Computed values

Within r²SCAN+rVV10, NaNpBr4 (space group Imma) is found to have a ΔE to next VB (same spin) of 0.04 eV.

Within r²SCAN+rVV10, YBr (space group R-3m) is found to have a ΔE to next VB (same spin) of 1.92 eV.

LiCrHfS4 (space group Imma) was studied in r2SCAN, where its ΔE to next VB (same spin) equals 0.00 eV.

Within r2SCAN, Zn2PdF6 (space group P-31m) is found to have a ΔE to next VB (same spin) of 0.00 eV.

Within r²SCAN+U, Li3Mn2FeO6 (space group C2/m) is found to have a ΔE to next VB (same spin) of 0.16 eV.

YCoB5O10 (space group P21/c) was studied in r²SCAN+U, where its ΔE to next VB (same spin) equals 0.00 eV and its depth of the opposite-spin valence-band top below the VBM equals 0.10 eV.

Within r2SCAN, Tl2Cr2SnS6 (space group P-31m) is found to have a ΔE to next VB (same spin) of 0.07 eV.

AgTiF6 (space group C2/m) was studied in r²SCAN+rVV10, where its ΔE to next VB (same spin) equals 0.15 eV.

Li2TlHgF8 (space group I-4m2) was studied in r2SCAN, where its ΔE to next VB (same spin) equals 0.14 eV.

AgNiCl2F3 (space group C2/c) was studied in r²SCAN+U, where its ΔE to next VB (same spin) equals 0.01 eV.

Within r2SCAN, TlAgRuF6 (space group C2) is found to have a ΔE to next VB (same spin) of 0.64 eV.

PbMnPa2O8 (space group Cmmm) was studied in r2SCAN, where its ΔE to next VB (same spin) equals 0.14 eV.

CaMo2O4 (space group Cmcm) was studied in r²SCAN+U, where its ΔE to next VB (same spin) equals 0.04 eV.

CaMnF6 (space group Fm-3m) was studied in r²SCAN+U, where its ΔE to next VB (same spin) equals 0.05 eV.

Mg3MoN3 (space group Cmcm) was studied in r2SCAN, where its ΔE to next VB (same spin) equals 0.43 eV.

EuAsO2I (space group P21/m) was studied in r2SCAN, where its ΔE to next VB (same spin) equals 0.00 eV and its depth of the opposite-spin valence-band top below the VBM equals 2.76 eV.

Within r²SCAN+U, LiSrCeCl6 (space group P-31c) is found to have a ΔE to next VB (same spin) of 0.00 eV and a depth of the opposite-spin valence-band top below the VBM of 2.06 eV.

Within r2SCAN, Sr2CaRhO6 (space group P21/c) is found to have a ΔE to next VB (same spin) of 0.02 eV.

normal spinel ZnFe2O4 was studied in r²SCAN+U, where its ΔE to next VB (same spin) equals 0.00 eV.

Rb2NaFeO4 (space group C2) was studied in r²SCAN+U, where its ΔE to next VB (same spin) equals 0.82 eV.

CrN (space group Immm) was studied in r2SCAN, where its ΔE to next VB (same spin) equals 0.00 eV.

Within r2SCAN, AmBrF (space group P4/nmm) is found to have a ΔE to next VB (same spin) of 0.00 eV.

Within r²SCAN+U, CaGa2MoO6 (space group C2/c) is found to have a ΔE to next VB (same spin) of 0.48 eV.

RbK2UBr6 (space group R3) was studied in r²SCAN+U, where its ΔE to next VB (same spin) equals 0.00 eV and its depth of the opposite-spin valence-band top below the VBM equals 2.56 eV.